Simulation summary

crystal & system & method & remark & IAO-derived net atomic charge q(C) in the ground state [e] \\
\hline
4H-SiC(1-100)/SiO$_{2}$ interface structure & C atom (bonded to 4 Si at 1.89 to 1.99 Å; 3.0 Å from the defect's centre; 1.9 Å into the 4H-SiC from the interface) at a C vacancy (charge 0; 3.7 Å into the 4H-SiC from the interface) in a stack & HSE06 hybrid DFT & one small model of the interface & -1.04 \\